[r²SCAN] Hf (P63/mmc, #194), vacancy-mediated migration of niobium, substituting for Hf, as a complex with a vacant Hf site: magnetic moment of Nb at the transition state = 0 μB, transition-state relaxation volume = -13.1 Å³, nearest niobium-hafnium distance at the transition state = 2.69 Å
[r²SCAN] V2AlC (P63/mmc, #194), vacancy-mediated migration of niobium, substituting for Al, as a complex with a vacant Al site: local magnetic moment on Nb in the most stable configuration = 0 μB, ΔV_rel (ground state) = 2.8 Å³, nearest niobium-vanadium separation in the lowest-energy state = 2.74 Å, nearest niobium-aluminum separation in the lowest-energy state = 2.88 Å